With r2SCAN+rVV10, we obtain for a free-standing (101) film of 8 cation layers cut from polar orthorhombic (Pca21) Hf0.5Zr0.5O2 (polar axis c, Hf and Zr in alternate planes, with 3 NH3 taken up on each face per 37 Å² cell) (remark: not checked against measurements; it may have no barrier to the lower form; only metastable) a CN_eff (cation layer 7 from the polarization's positive face) of 6.3 and a CN_eff (cation layer 8 from the polarization's positive face) of 6.4.